First-principles data

Calculations on a N_i (q = 0) center in Hf3ZrN2 (P-3m1) (36-atom cell, chemical potentials of the pure elements) with PET-OMAD-S (machine-learned potential) yield an E_f of -3.67 eV.
With PET-MAD-S 1.6 (machine-learned potential), we obtain for a v_Hg (q = 0) center (site 3 of 3) in Cd2Hg3STe4 (Cm) (30-atom cell, chemical potentials of the pure elements) an E_f of 1.43 eV.
Calculations on a Va_S (q = 0) center (site 3 of 4) in Hf3VS8 (P2/m) (24-atom cell, chemical potentials of the pure elements) with SevenNet-l3i5 (machine-learned potential) (remark: doubtful: it includes the strain energy of another functional's geometry) yield an E_f of 3.17 eV.
With DFT-r2SCAN, we obtain for a neutral Mo-on-Ga antisite in MoCoGa (I4mm) (27-atom cell, from the pure elements) (remark: doubtful) an E_f of 0.80 eV.
Calculations on an O_i (q = 0) center in Ba3Ru4Ga4 (I-42m) (33-atom cell, chemical potentials of the pure elements) with DFT-HSE06 (remark: doubtful: it includes the strain energy of another functional's geometry) yield an E_f of -2.48 eV.
Calculations on a Na_Be (q = 0) center in NaBeP (P63/mmc) (54-atom cell, chemical potentials of the pure elements) with DFT (LDA) (remark: doubtful: it includes the strain energy of another functional's geometry) yield an E_f of 2.16 eV.
With SevenNet-l3i5 (machine-learned potential), we obtain for a v_S (q = 0) center in Cs2Zn3S4 (Ibam) (36-atom cell, chemical potentials of the pure elements) an E_f of 3.17 eV.
Calculations on a neutral I vacancy in Rb2ThCl2I4 (C2/m) (36-atom cell, from the pure elements) with DFT-HSE06 (remark: doubtful: it includes the strain energy of another functional's geometry) yield an E_f of 3.29 eV.